formula, space group, system, functional, longest Pt–neighbour distance in the first coordination sphere [Å], ε_⊥ (normal to the (001) plane) [%]
FePt₃Ni₂, P2/m, +1.6% biaxial strain in the (001) plane, GGA-PBEsol, 2.721, -1.145
IrPtCu₉Al, Imm2, -3% biaxial strain in the (001) plane, DFT-LDA, 2.610, 4.561
PtPdSi₂, Pmc2₁, +1% biaxial strain in the (001) plane, GGA-PBEsol, 2.927, -0.869
HfPtSi₂, Pmn2₁, -1.2% biaxial strain in the (001) plane, GGA-PBE, 2.698, 1.320